DFT results

PBEsol gives a neutral missing strontium atom in Pd4Sr2GeAs3 in P-4m2 (30-atom cell) a density of states within about 0.4 eV of the Fermi level of 0.534 states/eV per atom. HSE06 gives iridium at the cobalt position in Heusler FeCo2Si (1 in 16) a density of states within about 0.4 eV of the Fermi level of 0.115 states/eV per atom, a spin polarisation near the Fermi level of 99.85 %, a net spin moment of the cell of 48 μB and a largest spin moment on one atom of 3.351 μB. r2SCAN+SOC gives SnCuSb2 in I-42d an energy of formation of 0.06 eV/atom. PBEsol gives WNb3CN3 in P3m1 a volume of 10.6 Å³/atom. HSE06 gives MgCaBa6 in I4/mmm a computed band gap of 0.00 eV. PBEsol gives V3Ti in P4/nmm a volume of 13.9 Å³/atom. HSE06 gives a neutral missing aluminum atom (site 1 of 3) in Al4AuPt3Y2 in P-4m2 (30-atom cell, from the pure elements) (remark: doubtful: it includes the strain energy of another functional's geometry) a defect formation energy of 2.62 eV. r2SCAN predicts that Cd substituting for Y (next to 1 Sn and 5 Te) in Y4SnTe4 in C2/m (8.33% Cd) has a lattice constant a of 14.75 Å, a lattice constant b of 4.334 Å, a lattice constant c of 10.85 Å, a mean distance from the doped site to its 6 nearest neighbours of 3.229 Å and a change in volume per atom of 0.014 %. PBEsol predicts that Al4CuNi2Ir in Pmm2 has an energy of formation of -0.63 eV/atom. PBEsol predicts that Mg3Y3AgCuZn in P3 has a density of states within about 0.4 eV of the Fermi level of 0.852 states/eV per atom. SevenNet-0 (machine-learned potential) gives Zr3Mg in Fmmm a shear modulus (Hill average) of 13.07 GPa, a Young's modulus (Hill average) of 37.44 GPa, a Poisson's ratio (Hill average) of 0.433, a longitudinal speed of sound in a polycrystal of 4.480 km/s, a transverse speed of sound in a polycrystal of 1.544 km/s and an elastic Debye temperature of 185.0 K. r2SCAN predicts that a neutral missing oxygen atom in YLa3O6 in P-6m2 (30-atom cell, from the pure elements) has a defect formation energy of 6.15 eV. r2SCAN+D3(BJ)-ATM+SOC gives antimony at the silicon position (site 3 of 3) in Nb2Si3C5 in P3m1 (8.33% Sb) a density of states within about 0.4 eV of the Fermi level of 0.323 states/eV per atom. LDA gives InAlSc4Si4 in P4/m a volume of 17.2 Å³/atom. TM gives a neutral missing germanium atom in Au6Ba2Ge3 in P31m (33-atom cell) a density of states within about 0.4 eV of the Fermi level of 0.393 states/eV per atom. HISS predicts that a (010) film of Tl4InI5 (about 10 Å thick, with Ag for the outermost In) has a computed band gap of 2.71 eV. AM05 gives GeTe(001) surface in P4/m (9.9 Å film) an electron affinity of 4.04 eV. As measured, GeTe (R3m) has an electron affinity of 4.2 eV (2e+20 carriers per cm³, from Al-Al2O3-GeTe junction, tunnelling). r2SCAN predicts that Sn6Au2Mn(100) surface in Immm (9.0 Å film) has a surface energy of 0.61 J/m2. HSE12s+SOC gives MoWTa4 in P4/mmm a computed band gap of 0.00 eV. HSE06 gives Nb3TaC2 in Pmn2_1 a computed band gap of 0.00 eV. r2SCAN gives GaNiCoTi(110) surface in F-43m (6.1 Å film) a net moment of 0.18 μB/atom. SOGGA11 predicts that iridium at the tin position in kesterite SnZnCu2Se4 (12.5% Ir) (remark: doubtful) has a net spin moment of the cell of 0.238 μB and a largest spin moment on one atom of 0.074 μB. HSE06 gives chromium at the aluminum position in AlCo2Si2 in P-3m1 (1 in 6) a density of states within about 0.4 eV of the Fermi level of 0.269 states/eV per atom, a spin polarisation near the Fermi level of -0.42 %, a net spin moment of the cell of 4.074 μB and a largest spin moment on one atom of 3.158 μB. r2SCAN+SOC gives a neutral missing boron atom in ZrYB4 in P6/mmm (24-atom cell, from the pure elements) a defect formation energy of 3.48 eV.